{"formula": "HfSeTaTe₃", "sg": "Pm, no. 6", "xc": "rVV10", "frequency of the lowest Γ-point optical mode (negative values denote imaginary frequencies) [cm^-1]": 68.18}
{"formula": "BeMgMn₂Te₄", "sg": "Cm, no. 8", "case": "uniaxial [010] strain of +3%", "xc": "DFT-HSE06", "harmonic average of the effective mass of holes over crystal directions [m_e]": 0.552, "highest spin moment of any atom [μ_B]": 4.494}
{"formula": "SSeSn", "sg": "P-3m1, no. 164", "xc": "r2SCAN+D3(BJ)", "volume [A^3/atom]": 24.6}
{"formula": "Bi₂LiNbO₆", "sg": "R3, no. 146", "case": "ordered R3 structure with 71% unlike-atom pairs", "xc": "DFT-PBEsol", "remark": "doubtful: a label or description may not fit the structure that was computed", "median optical transition energy [eV]": 5.753}
{"formula": "CaIn₂Po₄", "sg": "I422, no. 97", "xc": "PET-MAD-S 1.6 (machine-learned potential)", "c44 [GPa]": 10.71, "Poisson's ratio ν_H in the Hill approximation": 0.365}
{"formula": "FeHfPd₆", "sg": "P4/mmm, no. 123", "case": "-0.8% biaxial strain parallel to (001)", "xc": "DFT-HSE06", "average DOS within approximately ±0.2 eV of the Fermi level [states/eV per atom]": 0.199, "spin polarisation of the electronic states near the Fermi level [%]": 0.67, "highest spin moment of any atom [μ_B]": 3.906}
{"formula": "Lu3C2", "sg": "P-3m1", "xc": "PET-MAD-S 1.6 (machine-learned potential)", "bulk modulus B_0 [GPa]": 71}
{"formula": "AgLuS₂", "sg": "I4₁md, no. 109", "case": "external pressure of 6 GPa", "xc": "DFT-HSE06", "remark": "doubtful: the result may have an error that comes from the set-up or the analysis", "effective mass of electrons [m_e]": 0.36}
{"formula": "ClHoLa₂O₄", "sg": "P4/mmm, no. 123", "xc": "DFT-HSE06", "effective mass of electrons [m_e]": 0.59}
{"formula": "Al₃As₂BP₂", "sg": "Pm, no. 6", "xc": "DFT-PBEsol", "remark": "doubtful", "harmonic average of the effective mass of holes over crystal directions [m_e]": 0.416}
{"formula": "Zr3Ni4Ge4", "sg": "Immm", "xc": "DFT-r2SCAN", "volume [A^3/atom]": 15.0}
{"formula": "Ti4MnCu3", "sg": "P4/mmm", "xc": "DFT (LDA)", "average DOS within approximately ±0.2 eV of the Fermi level [states/eV per atom]": 1.139, "highest spin moment of any atom [μ_B]": 0.000}